[SevenNet-l3i5 (machine-learned potential)] MgCd2HgSe4 [I-42m]: Hill shear modulus = 14.24 GPa, Hill Young's modulus E_H = 38.52 GPa, C11 = 54.59 GPa, C12 = 37.60 GPa, C13 = 37.79 GPa, C33 = 55.78 GPa